DFT results

crystal  space group  case  theory  remark  result
monoclinic HfO2  -  point defect Rh_Hf, charge +1, spin 1, about C1 symmetry, nucleus: Hf with 7 O at 2.02 to 2.30 Å, 3.45 Å from the atom with the most spin  PBEsol on HSE06 geometries  -  net spin on the atom (in its Voronoi cell) 0.002 electrons
4H-SiC  P63mc  C on Si's site next to O on C's site, 4H polytype, charge +1, spin 1/2, on the hexagonal site of C and the quasi-cubic site of Si, about Cs symmetry, nucleus: Si with 4 C at 1.87 to 1.91 Å, 2.67 Å from the atom with the most spin, mean of 2 alike  DD-PBE0 on HSE06 geometries  -  net spin on the atom (in its Voronoi cell) 0.039 electrons
A-La2O3  -  Sr_La-H_i pair, charge -1, spin 1/2, about Cs symmetry, nucleus: La with 7 O at 2.35 to 2.74 Å, 4.84 Å from the atom with the most spin, mean of 2 alike  HSE  this charge is never the stable one  net spin on the atom (in its Voronoi cell) 0.003 electrons; net p spin on the atom (in its PAW sphere) 0.001 electrons; net d spin on the atom (in its PAW sphere) 0.001 electrons; net f spin on the atom (in its PAW sphere) 0.001 electrons
HfZrO4  Pc  W_Hf-H_i pair, polar orthorhombic phase, Hf and Zr in alternate (001) planes, charge +1, spin 1, about C1 symmetry, nucleus: Hf with 7 O at 2.04 to 2.24 Å, 3.42 Å from the atom with the most spin  HSE  -  net spin on the atom (in its Voronoi cell) 0.004 electrons; net d spin on the atom (in its PAW sphere) 0.003 electrons
Si  -  Bi_Si-N_i pair, charge +1, spin 1/2, about Cs symmetry, nucleus: Si with 4 Si at 2.36 Å, 9.56 Å from the atom with the most spin  HSE  sensitive to the k-mesh  net spin on the atom (in its Voronoi cell) 0.019 electrons; net s spin on the atom (in its PAW sphere) 0.002 electrons; net p spin on the atom (in its PAW sphere) 0.005 electrons; net d spin on the atom (in its PAW sphere) 0.001 electrons
rutile TiO2  P42/mnm  Pt on Ti's site, charge +2, spin 1, about C1 symmetry, nucleus: Ti with 6 O at 1.81 to 2.14 Å, 2.14 Å from the atom with the most spin, mean of 2 alike  HSE  -  net spin on the atom (in its Voronoi cell) -0.015 electrons; net s spin on the atom (in its PAW sphere) -0.001 electrons; net p spin on the atom (in its PAW sphere) -0.002 electrons; net d spin on the atom (in its PAW sphere) -0.013 electrons